Compound, Space group, System, Theory, Result, observed
Bi2NiO6, "P4_2/mnm, tetragonal", -, r²SCAN, density 8.42 g/cm3; energy relative to the most stable decomposition products 56 meV atom⁻¹; energy of cohesion 3.89 eV/atom, -
Na2O4PtZn, "P2/m, monoclinic", -, r²SCAN, atomic volume 10.9 Å³ per atom, -
CdCuGaS3, "C222_1, orthorhombic", "carriers: holes, per-atom: 0.05", PBEsol, "superconducting critical temperature Tc at a hole concentration of 0.05 per atom 0.0 K; Tc (anisotropic, 0.05 holes/atom) 0.0 K; e-ph coupling parameter with 0.05 electrons removed per atom 0.15; logarithmic average phonon frequency ω_log at 0.05 holes per atom 14.4 meV", -
C2CaO6Sr, "Pmc2_1, orthorhombic", -, r²SCAN, formation energy per atom -2.45 eV/atom, -
TbMn4Si2, P42/mnm, (310) surface, r²SCAN, work function Φ 4.20 eV, -
Ti4AgIn, Cmmm, -, r²SCAN, density 6.45 g/cm3; energy relative to the most stable decomposition products 8 meV atom⁻¹; energy of cohesion 4.14 eV/atom; density of states at the Fermi level 0.58 per eV per atom, -
AgAl3As2Te2, "Fmm2, orthorhombic", (010) facet, r²SCAN, E_surf 0.63 J m⁻², -
platinum digermanide, "Pnnm, orthorhombic", -, r²SCAN, theoretical VBM–CBM gap 0.00 eV, "band gap = 0 eV (metallic, no gap)"
AlO3Si, "P-31m, trigonal", -, Boltzmann equation in r2SCAN+rVV10, "r2SCAN BTE coherent share of κ_lat at 300 K 1.01 %; ratio of maximum to minimum directional lattice thermal conductivity at 300 K from the Boltzmann transport equation with the r2SCAN functional 1.52; worst-direction phonon thermal conductivity kph at 300 K (Boltzmann transport, r2SCAN) 47.49 W m⁻¹ K⁻¹; mean relative phonon linewidth at 300 K (BTE, r2SCAN) 0.52 %; κl,avg (300 K, phonon BTE, r2SCAN) 64.08 W m⁻¹ K⁻¹; average lattice thermal conductivity at 300 K for a grain size of 20 nm (r2SCAN+rVV10) 12.84 W m⁻¹ K⁻¹", -
CsSnS3, P-1, -, HSE06, formation energy per atom -0.79 eV/atom, -
Cu2S2Se2SiZn, "C2, monoclinic", -, "AMSET without the carriers' screening of phonons (r2SCAN's bands fitted to HSE06's, with spin-orbit coupling)", "fraction of electron scattering due to polar phonons in the pure crystal at 600 K 94 %; AMSET peak σS² along the most favourable axis divided by σS² along the least favourable axis at equal n-type doping and 600 K 1.2; peak n-type thermoelectric power factor S²σ at 600 K along the most favorable axis, from AMSET 6.1 μW/(cm K²); electrical conductivity σ calculated with AMSET for 10¹⁹ cm⁻³ electron doping at 600 K 149 S/cm; μe (n = 10¹⁹ cm⁻³, 600 K, AMSET) 93 cm2/V·s", -
BaTa2O6, P-31m, (0001) surface, r²SCAN, E_surf 0.72 J m⁻², -